Calculated properties

Q: What does DFT-PBEsol give for a (110)-oriented BaTiO3/BaSnO3 perovskite superlattice (1/1 cation-layer repeat, stress σ = 0, SG P4mm, axes a_pc ≤ b_pc) (remark: the same calculation in r2SCAN+rVV10 missed its lab check)?
A: The soft-mode frequency (E ∥ a) is 97 cm-1, the frequency of the soft mode polarized along b is 97 cm-1, the frequency of the soft mode polarized along c is 133 cm-1, the soft-mode dielectric strength normalised to the sum over all polar phonons (E ∥ a) is 0.20, the fraction of the b-axis ionic permittivity due to the soft mode is 0.20 and the ratio of the soft-mode dielectric strength to the ionic permittivity along c is 0.34.